| compound | space group | measured | functional | result |
|---|---|---|---|---|
| 2H-AgCoO2 | P63/mmc | - | HSE06 | calculated E_gap 2.75 eV |
| TlSiF5 | #44 | - | r²SCAN | hole effective mass along the c axis 0.97 m0; hole effective mass along the a axis 6.0 m0; effective mass of holes in the b direction 13 m0 |
| MgPt3Zn2 | Cmmm | - | r²SCAN | principal EFG component Vzz at the Mg site -0.76 ×10²¹ V/m²; asymmetry parameter of the electric field gradient at Mg 0.08; Mg quadrupolar coupling magnitude 3.65 MHz; highest ν_NQR(Mg) 1.09 MHz |
| C12H12CdCl2N2 | C2/c | - | r²SCAN+rVV10 | band-gap shift per unit pressure -122 meV/GPa; calculated V(dE_g/dV) 1.80 eV; calculated aV (lowest direct gap) 2.04 eV; bulk modulus −V(∂P/∂V) 14.8 GPa |
| Cu2FeSnS4 | P-42m | - | r²SCAN | electron occupation of the 3d subshell per copper atom 9.7; normalized first moment of the occupied Cu 3d projected density of states about EF -2.24 eV; electron occupation of the 3d subshell per iron atom 6.4; normalized first moment of the occupied Fe 3d projected density of states about EF -3.27 eV; electron occupation of the 5s subshell per tin atom 1.3; normalized first moment of the occupied Sn 5s projected density of states about EF -8.96 eV |
| Mg3Ag2Zn2Ga4 | #164 | - | r²SCAN | electron occupation of the 4p subshell per gallium atom 2.9; normalized first moment of the occupied Ga 4p projected density of states about EF -2.82 eV |
| Ta3NbW2 | #123 | - | r²SCAN | mean Ta Bader volume 16.0 Å³; mean Nb Bader volume 17.1 Å³; mean W Bader volume 19.2 Å³ |
| Nb4Cr2Si5 | #72 | - | r²SCAN | average volume per atom 14.5 Å3/atom |
| Sr3PdGa3Ge2 | #189 | - | r²SCAN | N_4d(EF) of Sr in states/(eV·Sr atom) 0.33; N_4d(EF) of Pd in states/(eV·Pd atom) 0.21; N_4s(EF) of Ga in states/(eV·Ga atom) 0.085; N_4p(EF) of Ga in states/(eV·Ga atom) 0.45; N_4s(EF) of Ge in states/(eV·Ge atom) 0.019; N_4p(EF) of Ge in states/(eV·Ge atom) 0.41 |
| Y2Pd5Ge2 | #123 | - | r²SCAN | volume-normalized absorption cross section of a small nanosphere in water (400–700 nm) 19 μm²/μm³; volume-normalized absorption cross section of a small nanosphere in water (700–1350 nm) 4.1 μm²/μm³ |
| Mg4AgGa2 | #65 | - | r²SCAN | g(EF) 0.30 per eV per atom |
| RbRhS2 | R-3m | - | r²SCAN | energy above the hull (EAH) 0.0 meV atom⁻¹; atomization energy per atom 3.93 eV per atom; crystal density 4.97 g/cm³ |
| BaYAuSe3 | #62 | - | r²SCAN+rVV10 | normalized first moment of the occupied Se 4p projected density of states about the VBM -2.62 eV |
| CaNi2SiP | #107 | - | r²SCAN | L* value 65; CIE a* 11; CIELAB b* (+ yellow, − blue) -5; chroma (C*ab) 12 |
| S | #20 | S (native sulfur, Fddd): band gap = 2.6 eV (approximate) | HSE06 | calculated smallest direct gap 2.80 eV; calculated band gap including spin-orbit coupling 2.60 eV |
| LaSc3Co | #221 | - | r²SCAN | interband imaginary permittivity ε″ at 3 eV 12; interband imaginary permittivity ε″ at 5 eV 5.2 |